Calculated properties

1. CGaNbTa (Pc), (2,2) superlattice: r²SCAN mean bond length at the Ta site for 3-fold coordination 2.172 Å, mean bond length at the Nb site for 3-fold coordination 2.190 Å